Within DFT (r2SCAN), copper at the coincidence-lattice interface between Ru(0001) and the N-terminated (0001) face of WC-type TaN (substituting at the most open Ru lattice site, areal density one solute per 1.01 nm², 16:13 cell matching, rotation angle 13.9°, TaN in-plane strains of 2.2% and 2.2%) (remark: not checked against measurements; an idealized interface, with no sites tried inside the TaN) is found to have an E_seg relative to a substitutional site in bulk Ru (negative if bound) of -0.11 eV.
gaseous SbH2(NHMe) (name: dihydrido(methylamido)antimony) was studied in PBE0-D3(BJ)//ωB97X-D3(BJ) (remark: not checked against measurements; the ion is at best metastable), where its adiabatic EA equals -0.25 eV and its negative-ion vertical detachment energy equals 0.76 eV.
Within PW6B95-D3(BJ)//ωB97X-D3(BJ), the gas-phase reaction CH3CH2OH + cyclo[OSiH2OSiH2OSiH2OSiH2] → CH3CH2OSiH2OSiH2OSiH2OSiH2OH (second reactant: a molecular model of a siloxane ring of four Si; surface modeled: silica) (remark: not checked against measurements) is found to have a heat of reaction ΔH at 298 K of -19.0 kJ/mol.
Within r2SCAN + SOC, CrB-type ZrAl (Cmcm) (remark: not checked against measurements) is found to have a product of bulk resistivity and electron mean free path for current along a, with constant mean free path of 7.28 ×10⁻¹⁶ Ω m², a resistivity–mean free path product for transport along b, constant-λ approximation of 22.3 ×10⁻¹⁶ Ω m², a c-axis ρ₀λ figure of merit in the constant-mean-free-path approximation of 21.0 ×10⁻¹⁶ Ω m² and a product of bulk resistivity and electron mean free path, averaged over current directions, with constant mean free path of 13.0 ×10⁻¹⁶ Ω m².
gaseous CoBr⁻ (quartet, anion of: cobalt monobromide) was studied in ωB97M-V//ωB97X-D3(BJ) (remark: the doublet is spin-contaminated, so the true gap may differ much; a ground state's spin is unsure), where its ΔEel(quartet → doublet) equals 0.36 eV.
Within r2SCAN-D4//ωB97X-D3(BJ), the reactant complex of the gas-phase abstraction Pt(CH3)2(cod) + Cl → Pt(CH2)(CH3)(cod) + HCl (doublet; cod: 1,5-cyclooctadiene) (remark: not checked against measurements) is found to have a H_rel (298 K, separated reactants as zero) of -152.9 kJ/mol.
the 6-cation-layer free-standing (001) slab of C2/m θ-Al2O3 (indexed using lattice parameters 11.8, 2.9 and 5.6 Å, applied biaxial strain of -2%, nothing adsorbed) was studied in one-shot HSE06 on r2SCAN+rVV10 orbitals and geometries (remark: this method missed its lab check; the k-mesh can miss a band edge), where its ionization energy (IE) from the bulk VBM to the mean vacuum level of the two faces equals 8.02 eV.
Within CCSD(T)//ωB97X-D3(BJ), the ZrF2(OH)⁺ + OH⁻ channel in the electron-impact ion-pair dissociation of gas-phase ZrF2(OH)2 (remark: not checked against measurements) is found to have a 0 K thermochemical limit for the reaction of 11.12 eV.
MoOCl4 adsorbed on a full inhibitor layer of butylphosphonic acid (bound by BuPO3H2 + OH* → PC4H10O3* + H2O; 3.4 per nm²) on amorphous SiO2 with 4.1 OH per 100 Å² of surface (1.45 nm² supercell) was studied in HSE06-D3(BJ)//r2SCAN+rVV10 (remark: not checked against measurements; one patch of a glass that a learned potential made; the slab has a lower form), where its ΔE_ads for the molecularly adsorbed state (negative = stable) equals -0.96 eV.
interstitial O in a W(001)/orthorhombic Hf0.5Zr0.5O2/W(001) stack (1.9 Å from the outermost atomic plane of the electrode at interface 1, 7.5×10¹³ cm⁻²) was studied in DFT (PBEsol) (remark: one site in one model; the oxide holds a little charge at the Fermi level; only its sign was checked against measurements), where its change in n-type Schottky barrier height, ΔSBH_n (positive with rising EWF) equals -0.03 eV.
Within hybrid DFT (HSE06), ruthenium incorporated on the aluminum sublattice in aluminum nitride (spin-polarized, total moment 2 μB at charge state -1 and 3 μB at charge state -2) (remark: the spin is unsure; a lower electronic state was found; the carrier changes its orbital on the way; such barriers missed their lab check, and real ones can be far lower) is found to have a ΔEb for electron capture, q = -1 (classical, from potential energy curves along the configuration coordinate) of 0.02 eV, a Marcus-theory energy barrier to electron capture, initial charge -1 of 0.02 eV and a hole capture barrier from Marcus theory (initial charge state -2) of 2.43 eV.
gaseous SiF3(StBu)⁺ (doublet, cation of: (tert-butanethiolato)trifluorosilane) was studied in ωB97X-D3(BJ), where its net Hirshfeld charge on the Si atom equals 0.66 e, its net charge on each F atom from Hirshfeld population analysis equals -0.13 e, its Hirshfeld charge on the tert-butanethiolato ligand equals 0.74 e, its unpaired spin population on silicon from Hirshfeld analysis equals 0.04, its Hirshfeld spin population on each F atom equals 0.01 and its Hirshfeld spin population on the tert-butanethiolato ligand equals 0.94.
Within DFT (r2SCAN), Au migration by the vacancy mechanism in MoSi2 (I4/mmm) (on Si's site, paired with a vacancy of Si) (remark: this method missed its lab check; may not be converged with the cell's size) is found to have a diffusion activation energy at constant vacancy concentration of 0.95 eV.
Within HSE06//r2SCAN+rVV10, the reaction HF(g) → HF(surface, split or whole) on hydroxylated m-HfO2(-111) (2.3 nm⁻² terminal OH, 2.3 nm⁻² bridging OH) with 3.1 nm⁻² adsorbed HF (1.31 nm² surface cell) (remark: not checked against measurements) is found to have a mean reaction energy between zero coverage and this coverage of -1.59 eV and a mean energy change of the reaction on going from 1.5 nm⁻² to this coverage of -1.52 eV.
Within LAK on r2SCAN geometries, a Ga atom (bonded to 4 O; 3.67 Å from the defect) at interstitial H (charge -1; as a hydroxyl; nearest metals Zn at 2.4 Å, Zn at 2.5 Å, In at 2.6 Å, Zn at 3.0 Å and Ga at 3.4 Å) in InGaZnO4 in the amorphous state (remark: such values missed their lab check; a learned potential made the glass; metals trap two of the electrons, and in HSE06 such forms are almost never as stable as charge +1) is found to have a ⁷¹Ga quadrupolar coupling constant C_Q of -17.2 MHz.
The etch step (*Si)SiCl3 + HCl(g) → *SiH + SiCl4(g) (HCl breaking the last Si-Si back bond; once the site has reacted with 2 HCl) on dimer-reconstructed Si(100)-(2×1) surface with each dimer atom capped by one H (1.18 nm² surface cell) was studied in transition-state theory on RPBE//r2SCAN+rVV10 (remark: r2SCAN+rVV10 missed its lab check on barriers; a lower path may exist; other bonds change too), where its log10 of the gas-surface reaction rate per open site in s⁻¹ at 1 Torr and 25 °C, gas phase as the initial state equals -40.3, its log10 of the gas-surface reaction rate per open site in s⁻¹ at 1 Torr and 250 °C, gas phase as the initial state equals -21.8 and its log10 of the gas-surface reaction rate per open site in s⁻¹ at 1 Torr and 600 °C, gas phase as the initial state equals -11.7.